Compound & Case & Functional & Remark & Result \\
\hline
InGaZnO$_4$ in the amorphous state & O atom (bonded to 2 In and 2 Zn; 3.15 Å from the defect) at an O vacancy holding two H (charge +2; as one H on metal and a hydroxyl; the missing O was bonded to 1 In, 1 Ga and 1 Zn; nearest metals Zn at 1.9 Å, Ga at 2.0 Å, In at 2.5 Å, Ga at 2.7 Å and Ga at 3.1 Å) & HSE06 on r²SCAN geometries & such values missed their lab check; a learned potential made the glass & quadrupole coupling C_Q of ¹⁷O 1.80 MHz \\
non-crystalline In-Ga oxide of metal composition In:Ga = 1:2 & O atom (bonded to 1 In and 2 Ga; 3.06 Å from the defect) at an O vacancy holding two H (charge +2; as one H on metal and a hydroxyl; the missing O was bonded to 4 Ga; nearest metals Ga at 1.8 Å, Ga at 2.0 Å, Ga at 2.2 Å, Ga at 2.2 Å and Ga at 3.3 Å) & LAK on r²SCAN geometries & such values missed their lab check; a learned potential made the glass & quadrupole coupling C_Q of ¹⁷O 5.22 MHz \\
non-crystalline In-Zn oxide of metal composition In:Zn = 1:5 & O atom (bonded to 1 In and 3 Zn; 2.25 Å from the defect) at interstitial H (charge +1; as a hydroxyl; nearest metals Zn at 2.4 Å, Zn at 2.4 Å, Zn at 2.6 Å, Zn at 2.7 Å and Zn at 2.7 Å) & LAK on r²SCAN geometries & such values missed their lab check; a learned potential made the glass & quadrupole coupling C_Q of ¹⁷O 2.75 MHz \\
amorphous In-Ga-Zn oxide (In:Ga:Zn = 2:2:1) & O atom (bonded to 3 In and 1 Ga; 3.96 Å from the defect) at interstitial H (charge -1; as a hydroxyl; nearest metals Zn at 2.5 Å, In at 2.6 Å, In at 2.6 Å, Zn at 2.9 Å and Ga at 3.0 Å) & DFT (r2SCAN) & such values missed their lab check; a learned potential made the glass; metals trap two of the electrons, and in HSE06 such forms are almost never as stable as charge +1; includes a lasting rearrangement of the glass & quadrupole coupling C_Q of ¹⁷O 2.56 MHz; field-gradient asymmetry η 0.46 \\
non-crystalline In–Ga–Zn oxide with [In]:[Ga]:[Zn] = 1:2:1 & O atom (bonded to 1 In and 2 Ga at 1.80 to 2.10 Å), no defects, quench #1 & LAK on r²SCAN geometries & such values missed their lab check; a learned potential made the glass & quadrupole coupling C_Q of ¹⁷O 3.53 MHz \\
amorphous In-Ga-Zn oxide (In:Ga:Zn = 1:1:2) & O atom (bonded to 2 Ga and 1 Zn at 1.84 to 2.04 Å), defect-free, quenched sample 3 & HSE06 on r²SCAN geometries & such values missed their lab check; a learned potential made the glass & quadrupole coupling C_Q of ¹⁷O 5.27 MHz \\
non-crystalline In–Ga–Zn oxide with [In]:[Ga]:[Zn] = 3:2:1 & O atom (of a hydroxyl; neighbours Ga at 2.15 Å (which has 6 O), In at 2.26 Å (5 O), In at 2.40 Å (5 O); H at 0.998 Å; 1.0 Å from the defect) at interstitial H (charge -1; as a hydroxyl; nearest metals Ga at 2.4 Å, Zn at 2.6 Å, In at 2.7 Å, Ga at 2.8 Å and In at 2.9 Å) & HSE06 on r²SCAN geometries & such values missed their lab check; a learned potential made the glass; it may ionize in a larger cell; metals trap two of the electrons, and in HSE06 such forms are almost never as stable as charge +1 & quadrupole coupling C_Q of ¹⁷O -4.39 MHz; field-gradient asymmetry η 0.67 \\
non-crystalline In-Zn oxide of metal composition In:Zn = 2:1 & O atom (bonded to 3 In; 1.90 Å from the defect) at interstitial H (charge -1; as a hydroxyl; nearest metals In at 2.5 Å, In at 2.8 Å, In at 2.8 Å, In at 3.1 Å and In at 3.4 Å) & LAK on r²SCAN geometries & such values missed their lab check; a learned potential made the glass; metals trap two of the electrons, and in HSE06 such forms are almost never as stable as charge +1; includes a lasting rearrangement of the glass & quadrupole coupling C_Q of ¹⁷O 3.71 MHz \\
non-crystalline In–Ga–Zn oxide with [In]:[Ga]:[Zn] = 1:1:4 & O atom (bonded to 3 Zn; 3.14 Å from the defect) at an O vacancy holding two H (charge 0; as two H on metals; the missing O was bonded to 4 Zn; nearest metals Zn at 1.9 Å, Zn at 2.0 Å, Zn at 2.1 Å, Zn at 2.1 Å and Zn at 3.7 Å) & HSE06 on r²SCAN geometries & such values missed their lab check; a learned potential made the glass; includes a lasting rearrangement of the glass & quadrupole coupling C_Q of ¹⁷O 4.65 MHz \\
non-crystalline In-Zn oxide of metal composition In:Zn = 5:1 & O atom (bonded to 4 In; 3.15 Å from the defect) at an O vacancy (charge 0; the missing O was bonded to 4 In; nearest metals In at 2.1 Å, In at 2.2 Å, In at 2.6 Å, In at 2.7 Å and Zn at 3.3 Å) & LAK on r²SCAN geometries & such values missed their lab check; a learned potential made the glass; the structure isn't a minimum in HSE06 & quadrupole coupling C_Q of ¹⁷O 2.31 MHz \\
non-crystalline In–Ga–Zn oxide with [In]:[Ga]:[Zn] = 4:2:3 & O atom (bonded to 4 In; to 3 In and 1 Zn without the defect; 3.96 Å from the defect) at an O vacancy holding two H (charge +2; as one H on metal and a hydroxyl; the missing O was bonded to 2 In and 2 Ga; nearest metals Ga at 1.8 Å, Ga at 2.2 Å, In at 2.4 Å, In at 2.5 Å and Zn at 3.5 Å) & LAK on r²SCAN geometries & such values missed their lab check; a learned potential made the glass & quadrupole coupling C_Q of ¹⁷O -2.11 MHz \\
non-crystalline In–Ga–Zn oxide with [In]:[Ga]:[Zn] = 3:1:2 & O atom (bonded to 2 In and 2 Zn; 2.48 Å from the defect) at an O vacancy holding one H (charge -1; as H on metal; the missing O was bonded to 2 In, 1 Ga and 1 Zn; nearest metals Ga at 1.9 Å, Zn at 1.9 Å, In at 2.1 Å, In at 2.3 Å and In at 3.7 Å) & LAK on r²SCAN geometries & such values missed their lab check; a learned potential made the glass; metals trap two of the electrons, and in HSE06 such forms are almost never as stable as charge +1 & quadrupole coupling C_Q of ¹⁷O -2.43 MHz \\
non-crystalline Ga-Zn oxide of metal composition Ga:Zn = 2:1 & O atom (bonded to 2 Ga and 1 Zn; 2.64 Å from the defect) at an O vacancy holding two H (charge 0; as two H on metals; the missing O was bonded to 3 Ga; nearest metals Ga at 1.9 Å, Ga at 2.0 Å, Ga at 2.4 Å, Ga at 3.3 Å and Ga at 3.4 Å) & DFT (r2SCAN) & such values missed their lab check; a learned potential made the glass & quadrupole coupling C_Q of ¹⁷O 5.18 MHz; field-gradient asymmetry η 0.33 \\
amorphous In-Ga-Zn oxide (In:Ga:Zn = 2:1:1) & O atom (bonded to 1 In, 1 Ga and 2 Zn; 3.45 Å from the defect) at an O vacancy holding one H (charge +1; as H on metal; the missing O was bonded to 3 In and 1 Zn; nearest metals In at 1.9 Å, In at 2.5 Å, Zn at 2.6 Å, In at 2.7 Å and In at 3.3 Å) & LAK on r²SCAN geometries & such values missed their lab check; a learned potential made the glass; includes a lasting rearrangement of the glass & quadrupole coupling C_Q of ¹⁷O 3.52 MHz \\
amorphous In-Ga oxide (In:Ga = 1:1) & O atom (bonded to 4 In; 2.71 Å from the defect) at an O vacancy (charge +2; the missing O was bonded to 3 In; nearest metals In at 1.9 Å, In at 2.3 Å, In at 2.4 Å, In at 3.1 Å and Ga at 3.2 Å) & DFT (r2SCAN) & such values missed their lab check; a learned potential made the glass & quadrupole coupling C_Q of ¹⁷O 2.77 MHz; field-gradient asymmetry η 0.45 \\
non-crystalline In–Ga–Zn oxide with [In]:[Ga]:[Zn] = 5:1:6 & O atom (bonded to 2 In and 2 Zn; 2.99 Å from the defect) at an O vacancy holding one H (charge +1; as H on metal; the missing O was bonded to 1 In, 1 Ga and 1 Zn; nearest metals Ga at 1.8 Å, In at 2.0 Å, Zn at 2.8 Å, In at 3.4 Å and Zn at 3.7 Å) & DFT (r2SCAN) & such values missed their lab check; a learned potential made the glass & quadrupole coupling C_Q of ¹⁷O -2.75 MHz; field-gradient asymmetry η 0.55 \\
amorphous In-Ga-Zn oxide (In:Ga:Zn = 1:3:2) & O atom (bonded to 2 Ga and 1 Zn at 1.82 to 1.98 Å), defect-free, quenched sample 4 & r²SCAN with semicore states & such values missed their lab check; a learned potential made the glass & quadrupole coupling C_Q of ¹⁷O 4.70 MHz \\
non-crystalline In–Ga–Zn oxide with [In]:[Ga]:[Zn] = 1:3:6 & O atom (bonded to 1 In and 2 Zn; 3.63 Å from the defect) at an O vacancy holding one H (charge +1; as H on metal; the missing O was bonded to 2 In, 1 Ga and 1 Zn; nearest metals In at 1.8 Å, Zn at 2.2 Å, Ga at 2.2 Å, In at 2.5 Å and Zn at 3.4 Å) & HSE06 on r²SCAN geometries & such values missed their lab check; a learned potential made the glass; includes a lasting rearrangement of the glass & quadrupole coupling C_Q of ¹⁷O 4.76 MHz \\